Simulation summary

## clean Rh(111), surface Rh atom (bonded to 9 Rh, and to F of the adsorbate; level with the adsorbate-free surface's top heavy atom; one of 7 alike) beside the adsorbed product of the step MoF6 → MoF5* + F*, coverage = 1.01/nm2
r2SCAN+rVV10 results
remark: the product may have lower forms
shortest bond length Rh-Rh: 2.63 Å
longest bond length Rh-Rh: 2.78 Å
bond length Rh-F (to the adsorbate): 2.27 Å